DFT results

HSE06-D3//r²SCAN+rVV10 run on GaMe3 adsorbed on amorphous SiO2 with 2.1 OSiMe3 and 2.1 OH per nm², coverage 0.69 per nm², intact (remark: not checked against measurements; distant slab atoms move, so it may depend on the cell's size; one small patch, and a learned potential made the glass; the surface is metastable, as it has a lower form) finished: adsorption energy, negative when adsorption is favourable = -0.81 eV